Calculated properties

RPBE predicts that the (100) surface of PrNi3Ge2 (C2/m) has a ΔE_H (RPBE) of -0.59 eV, a ΔE_S (RPBE) of -1.871 eV and a hydrogen adsorption energy minus sulfur adsorption energy calculated with the RPBE functional of 1.28 eV. RPBE predicts that a Mn2N3Na(001) slab (Cmc2_1) has a ΔE_H (RPBE) of -0.28 eV, an E_ads of OH (RPBE) of -0.45 eV and a ΔE(*H) − ΔE(*OH) (GGA-RPBE) of 0.17 eV. RPBE predicts that a CHfNZr(10-14) slab (R3m) has a ΔE_H (RPBE) of 0.24 eV. RPBE predicts that the (001) surface of Ni5Pd7 (C2/m) has a ΔE_H (RPBE) of -0.35 eV, a ΔE_O (RPBE) of 0.75 eV and a hydrogen adsorption energy minus oxygen adsorption energy calculated with the RPBE functional of -1.10 eV. RPBE gives a Co3Ni8(113) slab (C2/m) a ΔE_H (RPBE) of -0.42 eV. RPBE predicts that a mu-Fe7Nb6(0001) slab (R-3m) has a ΔE_H (RPBE) of -0.73 eV, a ΔE_S (RPBE) of -2.95 eV and a hydrogen adsorption energy minus sulfur adsorption energy calculated with the RPBE functional of 2.23 eV. RPBE predicts that a Ba2S3Zn(013) slab (Pnma) has a ΔE_H (RPBE) of 1.45 eV. RPBE predicts that a BFe2Ni(110) slab (I-4) has a ΔE_H (RPBE) of -0.47 eV, a ΔE_S (RPBE) of -1.86 eV and a hydrogen adsorption energy minus sulfur adsorption energy calculated with the RPBE functional of 1.39 eV.